First-principles data

low-density amorphous structure of InGaZnO4 at 5.24 grams per cubic centimetre, O atom (neighbours Ga at 1.87 Å (which has 4 O), Ga at 1.89 Å (4 O), Zn at 1.96 Å (4 O)), sample 2, generated by quenching, no defect introduced, smeared by 1 eV, energy axis anchored to the peak position measured for ZnO by r²SCAN with half a core hole (remark: not checked against measurements; a learned potential made the glass) => peak cross-section of the O K-edge absorption (1st of 3 peaks) 1.16 Mb, peak cross-section of the O K-edge absorption (2nd of 3 peaks) 0.85 Mb, peak cross-section of the O K-edge absorption (3rd of 3 peaks) 0.87 Mb